Computed values

At the RPBE on rescaled rev-vdW-DF2 geometries level, Br in place of one Al atom 5.7 Å below the Al-terminated NiAl(100) surface (remark: the same calculation in rev-vdW-DF2 missed its lab check on pure metals; the clean slab may be magnetic) shows a formation energy of substitutional Br on the Al site relative to HBr(g) − 1/2 H2(g) and Al(s) of 4.91 eV.
At the RPBE on r²SCAN geometries level, the recoil ejection of SiF3 from the surface of H-terminated Si(110) (one H per surface Si) after addition of 4.8 HF per nm² (1.25 nm² cell, 0 K, initial velocity along the outward normal given to the whole SiF3 unit, which is anchored by 1 Si-Si bond and whose Si sits 1.43 Å below the top atom) (remark: the same calculation in r2SCAN missed its lab check on differences between elements' cohesive energies) shows a frozen-geometry removal energy E_rem of neutral SiF3 of 2.70 eV.